Computed values

formula, space group, system, method, result
W2Mo2S3Te5, Pm, -1.5% uniaxial strain along [100], HSE06@PBE, computed energy gap 1.22 eV
MnCo, Pm-3m, -, GGA-PBEsol, density of states N(E) averaged over approximately EF ± 0.2 eV 0.903 states/eV per atom; avg. Fermi velocity vF 3.100 10⁵ m/s; spin polarization near the Fermi level 81.67 %; G_VRH 115.4 GPa; isotropic Young's modulus in the Voigt–Reuss–Hill (VRH) scheme 295.8 GPa; stiffness matrix element C11 332.1 GPa